Computed values

LAK gives Cd_Si in α-quartz silicon(IV) oxide (P3_221) (1 in 18) (remark: doubtful: it includes the strain energy of another functional's geometry) a ΔE_sub of 11.26 eV. PBEsol predicts that a (10-11) film of Mn3Sn2 (about 9 Å thick, with Pb for the outermost Sn) (remark: doubtful) has a mean NN distance of 2.456 angstrom, a height difference Δz between the highest and lowest atoms of 8.749 angstrom and a distance from a substituted site to the nearest host atom in the film of 2.763 angstrom. HSE06+D3 gives an atomically thin sheet of Sn2ZnO3 (Pmmn) (1 layer) a mean NN distance of 2.046 angstrom, a height difference Δz between the highest and lowest atoms of 2.816 angstrom, a cell parameter a of 3.709 angstrom and a length of lattice vector b of 11.42 angstrom. PBEsol gives Hg substituting for Sc (site 1 of 4) in Sc4HfTiO10 (Cm) (1 in 12) a ΔE_sub of 10.31 eV.